First-principles data

* Hg2Zn3S2Se3 (space group R3m): WC mean atomic volume 24.0 Å³/atom
* trigonal Sn$_{2}$TiS$_{3}$Se$_{3}$ (space group P3m1), at 2 GPa: HSE06+D3(BJ) mean atomic volume 21.0 Å³/atom
* cubic ordered Mg$_{0.5}$Cd$_{0.5}$Cu (space group Fm$\bar{3}$m): r2SCAN mean atomic volume 15.3 Å³/atom
* Ga2O3 (space group C2/m): HSE06 mean atomic volume 11.0 Å³/atom
* CaGaAlSe2S2 (space group P21): r2SCAN+rVV10 mean atomic volume 24.2 Å³/atom
* Co2FeSi (space group Fm-3m), +2.25% biaxial strain in the (001) plane: PET-OMat-S (machine-learned potential) mean atomic volume 11.2 Å³/atom
* orthorhombic MgCdHgS$_{3}$ (magnesium cadmium mercury sulfide) (space group Imm2): r2SCAN mean atomic volume 24.6 Å³/atom
* hexagonal ScTi$_{5}$ intermetallic (space group P$\bar{6}$2m): PBEsol mean atomic volume 17.6 Å³/atom